{"compound": "Ni2GeSi", "space_group": "Pmm2", "system": "(110) surface, 6.9 Å film", "method": "DFT-PBE", "electron work function [eV]": 4.69}
{"compound": "rock-salt NaCl", "space_group": "Fm-3m", "system": "(110) surface, 16.1 Å film", "method": "PBE+D3(BJ)", "remark": "doubtful: it includes the strain energy of another functional's geometry", "surface energy γ [J/m²]": 0.49, "experimental value": "NaCl (Fm-3m): surface energy = 0.3 J/m² (single crystal)"}